DFT results

With rev-vdW-DF2//r2SCAN+rVV10, we obtain for the etch step (*Si)2(*SiBr)SiBr + HBr(g) → (*Si)(*SiBr)SiBr2 + *SiH (HBr breaking the Si-Si back bond) on Br-terminated Si(100)-(2×1), one Br per dimer atom (surface area of 1.18 nm² per cell) (remark: not checked against measurements) an E_ads of the reactant prior to reaction (more negative = stronger binding) of -0.17 eV and a ΔE_rxn (separated reactants → product, most favourable site found) of 0.56 eV.